Calculated properties

Calculations on WOs3 (P6_3/mmc, no. 194) with r2SCAN+rVV10 yield a formation energy of -0.05 eV atom⁻¹.
With r2SCAN+rVV10, we obtain for LiGe2Te3 (C2/m, no. 12) a calculated density of 5.20 g/cm^3, an energy above the convex hull of competing phases of 46 meV atom⁻¹ and a crystal binding energy relative to isolated atoms of 3.16 eV atom⁻¹.
Calculations on the (1 1 1) surface of Fe3Pt4Al (Pmmm, no. 47) with DFT (r2SCAN) yield an E_surf of 1.86 J/m2.
With r2SCAN+rVV10, we obtain for Li2ZnSiS4 (Pc, no. 7) a formation energy of -1.17 eV atom⁻¹.
With r2SCAN+U, we obtain for NiGaO3 (P-1, no. 2) a formation energy of a surface O vacancy of 1.74 eV.
With hybrid DFT (HSE06), we obtain for Sr3Mg2O5 (Immm) a calculated lowest direct bandgap of 2.87 eV.
Calculations on Ga3O3N (R-3m, no. 166) with the study of doping limits (r2SCAN+rVV10, against HSE06's band edges) yield a CBM energy minus n-type Fermi-level pinning energy of -0.15 eV and a p-type doping limit above the VBM of 2.69 eV.
With the study of a defect in HSE06 (with r2SCAN's lattice and size correction), we obtain for Cl on O's site in Ba3W2O9 (R-3c) a HSE06 donor charge transition level below the conduction band minimum of 1.59 eV, a HSE06 defect acceptor level above the VBM of 3.91 eV and a HSE06-calculated depth ΔE of the deepest defect level from the closer of Ec and Ev of 1.59 eV.
Calculations on the (1 0 0) surface of Zr4CoCu (P4/mcc, no. 124) with the study of adsorption in HSE06 (starting from r2SCAN's structures) yield a DFT-HSE06 adsorption energy of atomic hydrogen of -1.10 eV, an OH adsorption energy (HSE06) of -2.142 eV and a HSE06 adsorption energy difference E_ads(H) − E_ads(OH) of 1.04 eV.
Calculations on the (1 0 1) surface of Nd3IrSi2 (Pnma, no. 62) with DFT (r2SCAN) yield an E_vac − EF of 2.58 eV.
With DFT (r2SCAN), we obtain for the (001) surface of NaLaMgWO6 (C2/m) a valence band maximum below the vacuum level of 5.67 eV.
With DFT (r2SCAN), we obtain for CaGe3 (I4/mmm, no. 139) a formation energy of -0.26 eV atom⁻¹.